| Crystal | Space group | Functional | Result |
|---|---|---|---|
| Sr2NI | R-3m | r2SCAN+rVV10 | energy of formation -1.35 eV/atom |
| Na3Cu3Se2S | Cmcm | r2SCAN+rVV10 | net moment 0.00 μB/atom |
| cubic AlIr<sub>7</sub> | Fm-3m | r2SCAN meta-GGA | net moment 0.00 μB/atom |
| tetragonal MgTl<sub>2</sub>Br<sub>4</sub> | I4/mmm | r2SCAN meta-GGA | density 5.46 g/cm³; energy above competing phases 36 meV/atom |